Simulation summary

Calculations on HfSiTe (hafnium silicon telluride) (space group P4/nmm) with r2SCAN with spin–orbit coupling (remark: The undoped crystal's own electrons and holes change the coefficient by 10 μV/K or more up to 10²¹ per cm³ at 300 K, up to 10²¹ at 600 K and up to 10²¹ at 900 K, and the second set's often at heavier doping and lower temperature too. Those values, of which some even have their sign reversed, hang on the overlap, and on giving electrons and holes the same relaxation time. r2SCAN can close a real gap. HSE06 gives these bands no gap) yield a undoped conductivity over relaxation time (a, 300 K) of 360 ×10¹⁸ per Ω m s, a undoped conductivity over relaxation time (a, 600 K) of 360 ×10¹⁸ per Ω m s, a undoped conductivity over relaxation time (a, 900 K) of 350 ×10¹⁸ per Ω m s, a undoped conductivity over relaxation time (c, 300 K) of 31 ×10¹⁸ per Ω m s, a undoped conductivity over relaxation time (c, 600 K) of 31 ×10¹⁸ per Ω m s and a undoped conductivity over relaxation time (c, 900 K) of 31 ×10¹⁸ per Ω m s.
With r2SCAN with spin–orbit coupling, we obtain for Ca$_2$Bi$_2$O$_2$S$_3$ (space group C2/m) a undoped conductivity over relaxation time (900 K) of 0.00092 ×10¹⁸ per Ω m s.